First-principles data

| compound | symmetry | case | theory | remark | result |
|---|---|---|---|---|---|
| gas-phase protolysis Cu(acac)2 + HCl → Cu(acac)Cl + Hacac | - | Hacac: acetylacetone (enol), acac: acetylacetonate | ωB97M-V//ωB97X-D3(BJ) | this method missed its lab check on activation energies | ΔH‡(298 K) relative to separated reactants on the doublet surface 21.4 kJ/mol |
| the aqueous cleavage of the Si-O bond of Si(CH3)3-OSi(OH)3 (a cluster model of a silylated oxide or low-k film) by water (helped by H2SO4) | - | 3 further explicit waters, etchant at 1 mol/L, its parts already together, direct path with no adduct | r²SCAN-D4/SMD//B3LYP-D4 | this method missed its lab check; the change with temperature is unreliable | log10 k (Eyring, per bond, k in s⁻¹, 80 °C, 1 M preassociated etchant) -2.0; log10 k (Eyring, per bond, k in s⁻¹, 160 °C, 1 M preassociated etchant) -1.0 |
| the gas-phase dissociation GaMe2(NH3)⁺ → GaMe2 + NH3⁺ | - | - | ωB97M-V//ωB97X-D3(BJ) | not checked against measurements | dissociation energy D_0 5.78 eV |
| freestanding (010)-oriented nonpolar Pbcn HfO2 thin film with a thickness of 5 cation layers | - | indexed on a 4.9 × 5.7 × 5.2 Å cell, bare | r²SCAN+rVV10 | not checked against measurements; the k-mesh can miss a band edge | IP (average of both sides) 7.29 eV; E_ea averaged over the two sides 2.66 eV; calculated band gap (counting any surface states) 4.65 eV |
| AsH3 adsorbed on 4H-SiC(0001), with one OH on each top Si atom | - | coverage 1.02 per nm², intact | rev-vdW-DF2//r²SCAN+rVV10 | not checked against measurements; an idealized termination | adsorption energy E_ads (negative = exothermic) -0.18 eV |
| CH4(ads) on β-Mo2N(001) (Mo/N-term.) | - | - | detailed balance with unit sticking on rev-vdW-DF2 | this method missed its lab check on binding energies | base-10 logarithm of the desorption rate constant in s⁻¹ at 200 °C 11.5; base-10 logarithm of the desorption rate constant in s⁻¹ at 300 °C 11.8; base-10 logarithm of the desorption rate constant in s⁻¹ at 400 °C 11.9 |
| N on O's site in amorphous In-Ga-Zn oxide (In:Ga:Zn = 1:4:1) | - | at an O site originally bonded to Ga at 1.81 Å, Ga at 1.93 Å, Ga at 1.94 Å | HISS | a learned potential made the glass; not checked against measurements, and a related check on crystals missed; a single hole may be bound too weakly; one site in one model; includes a lasting rearrangement of the glass | (0/1-) defect level below the bottom of the conduction band 2.25 eV; (0/1-) defect level above the top of the valence band 1.93 eV |
| an isolated pair of neutral In and I atoms | - | lowest electronic state found, relative to the separate atoms | scalar-relativistic ωB97M-V | not checked against measurements | E_int at R = 1.4 Å 54.68 eV; E_int at R = 1.5 Å 36.44 eV; E_int at R = 1.6 Å 24.04 eV; E_int at R = 1.8 Å 9.429 eV; E_int at R = 2 Å 2.230 eV; E_int at R = 2.2 Å -1.260 eV |
| α-cristobalite SiO2(101) with a surface F concentration of 4.9 × 10¹⁴ atoms/cm² | - | etch step (*O)SiF3 + HF(g) + HF(g) → *OH + HF(g) + SiF4(g) (HF breaking the last Si-O back bond, with a second HF as the proton's relay; once the site has reacted with 2 HF), 1.63 nm² cell | HSE06-D3(BJ)//r²SCAN+rVV10 with a CCSD(T) cluster correction | not checked against measurements | relative energy of the separated products (separated reactants = 0) -0.04 eV; adsorbed product complex energy with respect to the isolated reactants -0.63 eV; total desorption energy of the two gaseous products 0.60 eV |
| Gd-doped tetragonal (P42/nmc) ZrO2 with Gd on 12.5% of cation sites and compensating vacancies on 3.12% of O sites | - | stress-free, one quasi-random Zr28Gd4O62 cell | r²SCAN+rVV10 | - | effective number of nearest neighbors of Gd 7.8; average bond length of Gd 2.361 Å; effective number of nearest neighbors of Zr 6.7; average bond length of Zr 2.154 Å; effective number of nearest neighbors of O 3.5; average bond length of O 2.173 Å |
| fcc ScH2 | - | r2SCAN structure | LAK | - | ρλ at constant λ 12.7 ×10⁻¹⁶ Ω m² |
| IrCp adsorbed on Si-terminated IrSi(011) (axes b < a < c) | - | - | r²SCAN+rVV10//rev-vdW-DF2 | the same calculation in rev-vdW-DF2 missed its lab check | formation energy E_f with respect to solid iridium and gaseous CH4 and H2 5.08 eV |
| H-terminated Si(111) (one H per surface Si atom) | - | band of the antisymmetric C-H stretch of CH3 bonded to N (6 modes per cell) at the reacting site after the step Si-H* + Hf(NEtMe)4 → Si-Hf(NEtMe)3* + HNEtMe, 1.2 nm² cell | rev-vdW-DF2 | the product may have lower forms | intensity-weighted mean harmonic frequency 2932 cm^-1 |
| gas-phase dissociation BMe2(NEt2) → BMe(NEt2) + CH3 | - | - | r²SCAN-D4//ωB97X-D3(BJ) | not checked against measurements | ΔE_diss(0 K) 4.00 eV |
| c-CH(CH2CH3)CH2CH2CH2CH2/Ir(111) | - | - | detailed balance with unit sticking on r²SCAN+rVV10//rev-vdW-DF2 | the same calculation in rev-vdW-DF2 missed its lab check on binding energies | base-10 logarithm of the desorption rate constant in s⁻¹ at 200 °C 5.1; base-10 logarithm of the desorption rate constant in s⁻¹ at 300 °C 7.2; base-10 logarithm of the desorption rate constant in s⁻¹ at 400 °C 8.7 |
| beta-Si3N4 | P6_3/m | v_{N}-v_{Si}, charge 0, spin 1/2, on the N site with 3 Si at a mean 1.73 Å, about Cs symmetry, nucleus: Si with 4 N at 1.62 to 1.78 Å, 3.39 Å from the atom with the most spin, mean of 2 alike | r²SCAN on HSE06 geometries | - | site spin magnetisation (Voronoi-cell integration) 0.001 electrons |
| orthorhombic TiSi2 | Fddd | B_{i}, with a the shortest axis and c the longest | LAK + defect scattering theory | not checked against measurements | orientationally averaged specific residual resistivity (dilute limit) 5.96 μΩ cm per at.% |
| an isolated pair of neutral Ag and Ta atoms | - | lowest electronic state found, spin-unrestricted | scalar-relativistic r²SCAN | - | ⟨S²⟩ at 0.4 Å 6.01; ⟨S²⟩ at 0.45 Å 6.01; ⟨S²⟩ at 0.5 Å 6.01; ⟨S²⟩ at 0.6 Å 12; ⟨S²⟩ at 0.7 Å 12; ⟨S²⟩ at 0.8 Å 6.04 |
| low-density amorphous InGaZnO4 (5.24 g/cm³) | - | O atom (bonded to 2 In, 1 Ga and 1 Zn; 3.81 Å from the defect) at an O vacancy (charge +2; the missing O was bonded to 2 In and 2 Zn; nearest metals In at 2.4 Å, Zn at 2.4 Å, Zn at 2.5 Å, In at 2.7 Å and Ga at 3.4 Å) | LAK on r²SCAN geometries | such values missed their lab check; a learned potential made the glass | ¹⁷O C_Q -2.37 MHz |
| the gas-phase reaction WHBr3 → WBr2 + HBr | - | - | ωB97M-V//PBE0-D3(BJ) | not checked against measurements; spin-contaminated; the products need a change of spin | ΔH‡ (298 K), one step 297.4 kJ/mol; ΔG‡ (298 K, 1 bar), one step 290 kJ/mol; ΔG‡ (500 K, 1 bar), one step 286 kJ/mol; ΔG‡ (700 K, 1 bar), one step 282 kJ/mol |
| gaseous NCl3 | - | name: nitrogen trichloride | ωB97X-D3(BJ) | - | center–ligand internuclear distance R(N–Cl) 1.735 Å; angle subtended at N by two Cl atoms 108 degrees |
| Ru(0001)-(2×2) with 0.25 ML of O in hcp sites | - | O atom (bonded to Mo) of intact adsorbed MoO2Cl2, coverage 0.99 per nm² | PBEsol ΔSCF on r²SCAN+rVV10 geometries | not checked against measurements; at best metastable, as a reacted form is lower | ΔE_B(O 1s) relative to Mo-bonded O in MoO2Cl2 gas with the surface's pre-adsorption work function added -3.18 eV |
| Ca/Hf co-substituted wurtzite AlN with cation-site fractions of 8.33% Ca and 8.33% Hf | - | (0001) film at 0% biaxial strain, one quasi-random Al40Ca4Hf4N48 cell, single domain | r²SCAN+rVV10 | - | piezoelectric tensor component e33 at fixed internal coordinates -0.46 C m⁻²; internal-relaxation part of the piezoelectric stress coefficient e33 2.19 C m⁻²; clamped-ion component C33 of the elastic tensor 420 GPa |
| cubic Ni | Fm-3m | in tension along [110], other stresses relaxed | RPBE | the same calculation in PBEsol missed its lab check | theoretical tensile strength, taken at the first true-stress peak 9.27 GPa |